When a 2D sheet of Si4H (with Br for the outermost H) is calculated with SCAN, the electron affinity (EA) is 4.57 eV. We ran GGA-PBEsol on a 2D sheet of W2MoS4Se2 and found that its electron affinity (EA) is 3.82 eV. We ran r²SCAN on Ga2AlAs2Sb(11-20) surface (P3m1, trigonal) (8.2 Å film) and found that its electron affinity (EA) is 3.98 eV. When chalcopyrite NaPN2(110) surface (10.5 Å film) is calculated with r²SCAN, the electron affinity (EA) is 2.07 eV. When a 2D sheet of MoSeTe (R3m, rhombohedral) (2 layers) is calculated with WC (remark: doubtful), the electron affinity (EA) is 3.51 eV. We ran LDA on a 2D sheet of InS (indium(II) sulfide) (P63/mmc, hexagonal) (2 layers) and found that its electron affinity (EA) is 4.92 eV. In experiments on CuGaSe2 (I-42d), the electron affinity is 4 eV. We ran HSE06+D3(BJ) on chalcopyrite CGSe(110) surface (10.0 Å film) and found that its electron affinity (EA) is 3.98 eV. We ran r²SCAN on a 2D sheet of WSSe (P-3m1, trigonal) (3 layers) (remark: doubtful) and found that its electron affinity (EA) is 4.27 eV. We ran WC on the (010) surface of In2AlAs3 (Imm2) (12.6 Å film) and found that its electron affinity (EA) is 3.89 eV. We ran GGA-PBE on a (10-10) thin film of InAs (indium monoarsenide) (about 8 Å thick, with Sb for the outermost As) and found that its electron affinity (EA) is 3.98 eV. When a 2D sheet of W12PS11Se12 is calculated with r²SCAN (remark: doubtful), the electron affinity (EA) is 4.98 eV. When In5P2AsSb2(010) surface (Cm, monoclinic) (4.4 Å film) is calculated with PBE+D3(BJ), the electron affinity (EA) is 3.35 eV. When RbCd4As3(11-20) surface (R-3m, rhombohedral) (4.5 Å film) is calculated with GGA-PBEsol, the electron affinity (EA) is 3.05 eV. We ran GGA-PBEsol on wurtzite Si0.5Ge0.5(11-20) surface (P63mc, hexagonal) (7.9 Å film, hydrogen-capped) and found that its electron affinity (EA) is 3.15 eV. As measured, ZrO2 (phase not stated) has an electron affinity of 2.5 eV. We ran GGA-PBE on the (100) surface plane of ZrO2 (zirconium(IV) oxide) (P42/nmc, tetragonal) (5.4 Å film) and found that its electron affinity (EA) is 2.28 eV. We ran r²SCAN+rVV10 on MgZrN2(11-20) surface (R-3m, rhombohedral) (8.0 Å film) and found that its electron affinity (EA) is 2.83 eV.